Simulation summary

RPBE on rescaled r2SCAN geometries predicts that a free-standing [100] NW (diameter 0.47 nm) of Al<sub>3</sub>Hf in I4/mmm, no. 139 (D0_22, 4-atom period as Al<sub>3</sub>Hf, competing magnetic configuration, largest site moment 0.27 μB, summed moment 0.4 μB) (remark: not checked against measurements; functionals differ widely on its moments; another spin state competes) has a ballistic conductance per unit cross-sectional area along the wire at 300 K of 0.791 ×10¹⁵ S/m².